First-principles data

compound; space group; theory; heat of formation [eV per atom]
AgTe5; Cmcm; r2SCAN+rVV10; 0.00
Bi3Te2Se2; C2/m; r2SCAN+rVV10; -0.27
K2Li2HfSe4; C2/m; r2SCAN; -1.53
C6H12O6; P-1; r2SCAN+rVV10; -0.61